Calculated properties

Calculations on an O atom (bonded to 2 In and 2 Zn; 3.89 Å from the defect) at interstitial H (charge +1; as a hydroxyl; nearest metals In at 2.6 Å, Zn at 2.6 Å, Ga at 2.7 Å, In at 2.8 Å and Zn at 2.8 Å) in InGaZnO₄ in a low-density amorphous state at 5.24 g/cm³ with DFT-r2SCAN (remark: such values missed their lab check; a learned potential made the glass) yield a ¹⁷O NMR quadrupolar coupling parameter C_Q of -1.81 MHz and an asymmetry parameter of the nuclear quadrupole interaction of 0.01.
With r2SCAN+rVV10//rev-vdW-DF2, we obtain for the elementary step cyclo[C(CCH)CCHCHCH]* → cyclo[C(CCH)CCCHCH]* + H* on the Ir(211) surface (remark: not checked against measurements) a reaction energy with each species adsorbed separately of 0.63 eV.
With harmonic transition-state theory on r2SCAN+rVV10//rev-vdW-DF2, we obtain for the reaction Ru(C6H6)* → Ru* + C6H6* on Ru(10-15) (remark: the same calculation in rev-vdW-DF2 missed its lab check on barriers) a 200 °C forward rate constant, log10(k/s⁻¹) of 3.7, a 300 °C forward rate constant, log10(k/s⁻¹) of 5.2, a 400 °C forward rate constant, log10(k/s⁻¹) of 6.3 and a lg(k_rev/s⁻¹) at 300 °C, site-normalised, unit coverages of 6.7.
With DD-PBE0 on HSE06 geometries, we obtain for N_{Si} in beta-silicon nitride (charge +2, spin 1/2, about Cs symmetry, nucleus: N with 3 Si at 1.72 to 1.73 Å, 2.8 Å from the atom with the most spin, mean of 2 alike) an isotropic part of the nitrogen-14 hyperfine tensor of 1.45 MHz, a ¹⁴N anisotropic hyperfine constant b (A∥ = a + 2b) of 1.15 MHz, an e²Qq/h (¹⁴N) of -2.30 MHz and a Voronoi spin population of the atom of 0.016 electrons.
Calculations on a layer of adsorbed CH₃ on Si-terminated hexagonal MoSi₂(101̄1) (cell cross-section 1.07 nm^2) with optB88-vdW//rev-vdW-DF2 (remark: not checked against measurements) yield an average chemisorption or physisorption energy per adsorbate at 0.9 per nm², negative if bound of -2.43 eV, an average chemisorption or physisorption energy per adsorbate at 2.8 per nm², negative if bound of -2.38 eV, an average chemisorption or physisorption energy per adsorbate at 3.7 per nm², negative if bound of -2.36 eV and an average chemisorption or physisorption energy per adsorbate at 5.6 per nm², negative if bound of -2.31 eV.
Calculations on gaseous Ta(NtBu)H3 with PBE0-D3(BJ) yield a d(Ta-N), centre to ligand of 1.732 Å, a d(Ta-H), centre to ligand of 1.781 Å, an intrinsic atomic orbital partial charge on the central tantalum of 1.15 e and a QTAIM atomic charge q(Ta) at the central atom of 2.23 e.
Calculations on silicon carbide (SiC) [F4̄3m] (tensile loading in the [110] direction, uniaxial stress state) with DFT-r2SCAN yield a σ_true (tension, ε = 15%) of 47.4 GPa, a σ_true (tension, ε = 17.5%) of 51.1 GPa, a σ_true (tension, ε = 20%) of 53.7 GPa, a σ_true (tension, ε = 22.5%) of 55.3 GPa, a σ_true (tension, ε = 25%) of 56.3 GPa and a σ_true (tension, ε = 27.5%) of 56.8 GPa.
With r2SCAN+rVV10, we obtain for the ligand transfer F* + HBr → Br* + HF, which hands Br to a top Ca atom (originally bonded to 7 F) on CaF2(111) (1.52 nm² cell) (remark: the saddle covers only a later part of the step) a TS Bader partial charge on the reacting F atom of -0.79 e, a TS Bader partial charge on the reacting H atom of 0.63 e and a TS Bader partial charge on the reacting Br atom of -0.70 e.